Computed values

crystal	case	method	remark	result
amorphous In-Ga-Zn oxide (In:Ga:Zn = 2:1:1)	O atom (bonded to 1 In, 1 Ga and 1 Zn; 2.93 Å from the defect) at an O vacancy holding two H (charge +2; as one H on metal and a hydroxyl; the missing O was bonded to 4 In; nearest metals In at 2.0 Å, In at 2.3 Å, In at 2.4 Å, In at 2.7 Å and In at 3.6 Å)	LAK on r²SCAN geometries	such values missed their lab check; a learned potential made the glass	quadrupole coupling C_Q of ¹⁷O 2.10 MHz
bare Cu(111)	reaction HfCl4 → HfCl3* + Cl* at a full inhibitor layer of trichloro(propyl)silane (bound by Si(nPr)Cl3 → SiC3H7Cl2* + Cl*; 2.0 per nm²), less one molecule per cell,, 1.48 nm² cell, gas at 10 Pa	transition-state theory on optB88-vdW//r²SCAN+rVV10	not checked against measurements; with estimated vibrations	Arrhenius activation energy of the reaction from the adsorbed state (250 °C) 0.49 eV; log10 of the rate constant of the reaction from the adsorbed state in s⁻¹ (250 °C) 8.4; log10 of the reverse rate constant in s⁻¹ (250 °C) 10.4; log10 of the forward rate per site in s⁻¹, ignoring the reverse reaction (250 °C) 4.1
gas-phase reaction SnMe3(OtBu) → SnMe2(OtBu) + Me	-	a collision-limit estimate on r²SCAN-D4//PBE0-D3(BJ)	not checked against measurements	log10 of an upper bound on the high-pressure rate constant in s⁻¹ (200 °C) -9.8; log10 of an upper bound on the high-pressure rate constant in s⁻¹ (300 °C) -4.9; log10 of an upper bound on the high-pressure rate constant in s⁻¹ (400 °C) -1.5
interstitial H2 molecule in 2:1:2 amorphous In-Ga-Zn oxide (ratio In:Ga:Zn)	mean over sites beside voids	HSE06 (relaxed in HSE06) + transition-state theory with r²SCAN prefactors	a learned potential made the glass; not checked against measurements	log10 of the lowest-barrier hop's rate per second (charge 0, H2 moves to another place, at 100 °C) 2.5; log10 of the lowest-barrier hop's rate per second (charge 0, H2 moves to another place, at 250 °C) 5.4; log10 of the lowest-barrier hop's rate per second (charge 0, H2 moves to another place, at 400 °C) 7.0
amorphous In-Ga oxide (In:Ga = 1:1)	O atom (bonded to 1 In and 2 Ga; 3.08 Å from the defect) at an O vacancy (charge +2; the missing O was bonded to 3 In and 1 Ga; nearest metals In at 2.2 Å, Ga at 2.3 Å, In at 2.5 Å, In at 2.6 Å and Ga at 3.8 Å)	LAK on r²SCAN geometries	such values missed their lab check; a learned potential made the glass; the sign means little, as η is near 1	quadrupole coupling C_Q of ¹⁷O -3.86 MHz
a-InGaZnO4 obtained at a quenching rate of 270 K ps⁻¹	O atom (bonded to 3 In and 1 Zn; 2.72 Å from the defect) at an O vacancy holding one H (charge +1; as H on metal; the missing O was bonded to 2 In and 2 Zn; nearest metals Zn at 2.0 Å, Zn at 2.0 Å, In at 2.1 Å, Zn at 3.2 Å and Ga at 3.3 Å)	LAK on r²SCAN geometries	such values missed their lab check; a learned potential made the glass; includes a lasting rearrangement of the glass	quadrupole coupling C_Q of ¹⁷O -3.04 MHz
zinc-blende GeSi	substitutional O on the Ge site (OGe)	DFT-r2SCAN	-	Bader charge of the O atom (defect charge 0) -1.70 e; Bader charge of the O atom (defect charge -1) -1.71 e
gas-phase ion-pair formation e⁻ + Zr(OMe)4(CO) → Zr(OMe)4⁻ + CO⁺ + e⁻	-	PBE0-D3(BJ)//ωB97X-D3(BJ)	not checked against measurements	thermochemical threshold energy at 0 K 14.57 eV